ordered Hf₀.₅Zr₀.₅O₂ [Pc], lanthanum–tungsten complex (La_{Zr}–W_{Hf}), polar orthorhombic phase, Hf and Zr in alternate (001) planes, charge -2, spin 3/2, about C1 symmetry, nucleus: O with 1 Hf at 2.05 Å, 1 W at 2.11 Å, 1 Zr at 2.18 Å and 1 La at 2.83 Å, 2.11 Å from the atom with the most spin / DD-PBE0 on HSE06 geometries / isotropic ¹⁷O hyperfine constant A_iso -1.15 MHz / ¹⁷O anisotropic HFCC A_aniso (A∥ = A_iso + 2A_aniso) 1.97 MHz / Voronoi spin population of the atom 0.112 electrons